First-principles data

We ran r²SCAN+rVV10 on B3 Be2 Cu3 Te8 (P2221, #17) and found that its atomic volume is 21.7 Å³ per atom.
When Hf1 Mn1 N1 (P21/m, #11) is calculated with r²SCAN, the atomic volume is 12.6 Å³ per atom.
We ran r²SCAN+rVV10 on Ba2MgZn3As4 (P42/mcm) and found that its atomic volume is 23.3 Å³ per atom.
We ran r²SCAN on Al2 B4 C4 Ta3 Ti5 (P63/mmc, #194) and found that its atomic volume is 11.3 Å³ per atom.